Simulation summary

crystal & space group & system & functional & result \\
\hline
PdNi$_{3}$(110) slab & Pmmm, No. 47 & 4.1 Å slab & GGA-PBEsol & mean distance to the nearest neighbour 2.429 Å; distance between the film's outermost nuclei 2.246 Å; shortest distance between two atoms 2.391 Å \\
CoNiB(010) slab & Ima2, No. 46 & 9.8 Å slab & GGA-PBEsol & mean distance to the nearest neighbour 2.016 Å; distance between the film's outermost nuclei 8.858 Å; shortest distance between two atoms 1.907 Å \\
InAlO3 & R3c & (11-20) surface, 10.4 Å film & GGA-PBE & mean distance to the nearest neighbour 1.926 Å; distance between the film's outermost nuclei 9.668 Å; shortest distance between two atoms 1.814 Å \\
monoclinic InSe & - & two-dimensional crystal, 2L & PBE+D3(BJ) & mean distance to the nearest neighbour 2.680 Å; height between the outermost atoms 7.924 Å; mean spacing of the layers 4.621 Å \\
rutile-type SiO$_{2}$(100) slab & - & 8.5 Å slab & GGA-PBE & mean distance to the nearest neighbour 1.744 Å; distance between the film's outermost nuclei 8.152 Å; shortest distance between two atoms 1.700 Å \\
HfPtSi & Pnma & (010) surface, 7.8 Å film & GGA-PBE & mean distance to the nearest neighbour 2.535 Å; distance between the film's outermost nuclei 6.254 Å; shortest distance between two atoms 2.385 Å \\
ZrGe$_{2}$SiO$_{8}$(010) slab & Cmmm, No. 65 & 9.6 Å slab & r²SCAN & mean distance to the nearest neighbour 1.822 Å; distance between the film's outermost nuclei 8.862 Å; shortest distance between two atoms 1.681 Å \\
ThRu2Ge2 & I4/mmm & (100) surface, 4.2 Å film & r²SCAN & mean distance to the nearest neighbour 2.506 Å; distance between the film's outermost nuclei 3.174 Å; shortest distance between two atoms 2.493 Å \\